Computed values

Zn2GaNO2 (Cmc21), (100) surface, 9.6 Å film; HISS; CBM depth below vacuum 3.05 eV
Heusler NbNi₂Ga, (110) facet, 6.3-Å-thick slab; MS1; electronic DOS in a window of about ±0.2 eV centered on the Fermi energy 0.852 states/eV per atom
C2 Ca1 Mn1 O6 (R3̄); PBEsol+DMFT; maximum PM-phase persistent d-shell moment 4.854 μB; largest unscreened (instantaneous) d-shell local moment 4.869 μB
Mg3La3Pd2In (P-62m), (10-10) surface, 13.0 Å film; GGA-PBEsol; electronic DOS in a window of about ±0.2 eV centered on the Fermi energy 0.858 states/eV per atom
Al1 Cr1 Mn2 (P4/mmm), neutral Mn-site vacancy (V_{Mn}), supercell size: 32 atoms; GGA-PBEsol (remark: doubtful); electronic DOS in a window of about ±0.4 eV centered on the Fermi energy 0.872 states/eV per atom; spin polarization near the Fermi level -42.58 %; total spin magnetic moment of the cell 7.257 μB; largest atomic spin magnetic moment 1.269 μB
Ni2 Pd1 Pt1 (R3̄m); GGA-PBEsol; electronic DOS in a window of about ±0.2 eV centered on the Fermi energy 1.620 states/eV per atom; spin polarization near the Fermi level -53.64 %; G_VRH 78.76 GPa; Hill Young's modulus EH 212.3 GPa; elastic stiffness c11 392.4 GPa; elastic stiffness c12 180.9 GPa
Cu1 Mg2 Sc1 (P4mm), neutral Cu-on-Sc antisite defect (Cu_{Sc}), supercell size: 32 atoms; GGA-PBEsol; electronic DOS in a window of about ±0.4 eV centered on the Fermi energy 0.612 states/eV per atom
Ge6 S1 Se1 Te4 (P3m1), S-site Cl (Cl_{S}), 1 of 4 replaced; MACE-MPA-0 (machine-learned potential) (remark: doubtful: it includes the strain energy of another functional's geometry); substitution energy E_sub -0.58 eV
SrGa4O7 (C2/c), As substituting for O (site 4 of 4), 1 in 14; r²SCAN+D4; total spin magnetic moment of the cell 1 μB; largest atomic spin magnetic moment 0.357 μB
Ca6 Hf1 Se8 (Fm3̄m); r²SCAN; formation energy -2.16 eV/atom
Al7 Co1 Ir8 (I4/mmm), near configuration; PBEsol+DMFT; maximum PM-phase persistent d-shell moment 1.869 μB; largest unscreened (instantaneous) d-shell local moment 1.998 μB
Hf1 Se1 Te1 (Pm); rVV10; mean atomic volume 28.9 Å³/atom
LaO, (110) film, about 10 Å thick, with Er for the outermost La; GGA-PBEsol; electronic DOS in a window of about ±0.2 eV centered on the Fermi energy 1.525 states/eV per atom; spin polarization near the Fermi level -53.29 %; largest atomic spin magnetic moment 2.364 μB
rhombohedral lanthanum ferrite; WC; net magnetization 0.77 μB per atom; vs experimental value: LaFeO3 (orthorhombic perovskite, Pnma): saturation moment per atom = 0.0088 μB (single crystal, in a saturating field, weak ferromagnetic moment of canted antiferromagnet, bulk)
Ti2AlC MAX phase (P63/mmc), Pt substituting for Ti, 25% Pt; HSEsol; electronic DOS in a window of about ±0.4 eV centered on the Fermi energy 0.356 states/eV per atom
Se2 Te1 (C2), Te-site Sb (Sb_{Te}), 1 of 8 replaced; r²SCAN+rVV10; computed largest Eg near the Fermi energy 0.266 eV; computed energy gap between occupied and unoccupied states 0.000 eV
Au5 Ga2 Pb1 Sn1 (Cm); r²SCAN+SOC (remark: doubtful: it includes the strain energy of another functional's geometry); formation energy -0.13 eV/atom
scandium(III) telluride (Sc₂Te₃) (Fddd); HSE06; formation energy -1.46 eV/atom
N7 Ta3 W4 (P6̄m2); GGA-PBEsol; formation energy -0.71 eV/atom
Ge1 Sc6 Te5 (C2/m), (010) facet, 6.1-Å-thick slab; r²SCAN; electronic DOS in a window of about ±0.2 eV centered on the Fermi energy 0.566 states/eV per atom
V2MoAu (P4/mmm), (110) surface, 8.8 Å film; r²SCAN+D3(BJ)+SOC; work function φ 4.72 eV
In3 N2 Sc1 Ti2 Zn2 (Fmmm); LDA; electronic DOS in a window of about ±0.4 eV centered on the Fermi energy 0.672 states/eV per atom
BaIr2Sn2 (Cmme), Pt substituting for Ir (4-fold site), 1 in 12; optB88-vdW; electronic DOS in a window of about ±0.4 eV centered on the Fermi energy 0.640 states/eV per atom
AlBNP (R3m), Zn substituting for Al, 1 in 13; LDA; computed largest Eg near the Fermi energy 0.700 eV; computed energy gap between occupied and unoccupied states 0.000 eV